Calculated properties

At the RPBE ΔSCF on r2SCAN+rVV10 geometries level, a surface Ru atom (bonded to H and 9 Ru; level with the adsorbate-free surface's top heavy atom; one of 3 alike) beside intact adsorbed Hf(OtBu)4 on uncovered (0001) face of ruthenium (adsorbate coverage of 0.63 per nm²) (remark: its lab check passed, but had no case like this) shows a Ru 3d5/2 BE (vs. EF, one-point calibration to experiment) of 279.63 eV and a binding energy offset of the ruthenium 3d5/2 photoemission peak from the substrate's own peak of -0.37 eV.